[r2SCAN] Y5ScRu6 (Immm): permittivity at 633 nm (ε1) = 0.62, permittivity at 633 nm (ε2) = 11
[r2SCAN] SrPd4Si4 (P42/nmc): permittivity at 633 nm (ε1) = 2.2, permittivity at 633 nm (ε2) = 21
[r2SCAN] Pd2Au6Ga (P-1): permittivity at 633 nm (ε1) = -7.4, permittivity at 633 nm (ε2) = 12
[r2SCAN] CrRh2Ir (P4/mmm): permittivity at 633 nm (ε1) = -20, permittivity at 633 nm (ε2) = 32
[r2SCAN] FeNb3S6 (P6322): permittivity at 633 nm (ε1) = 13, permittivity at 633 nm (ε2) = 5.3
[r2SCAN] Mg2Ag2Zn5Al (P4/mbm): permittivity at 633 nm (ε1) = -28, permittivity at 633 nm (ε2) = 22
[r2SCAN] Pt6SnSb (P4/mmm): permittivity at 633 nm (ε1) = 25, permittivity at 633 nm (ε2) = 32
[r2SCAN] CuZn (C2/m): permittivity at 633 nm (ε1) = -14, permittivity at 633 nm (ε2) = 6.5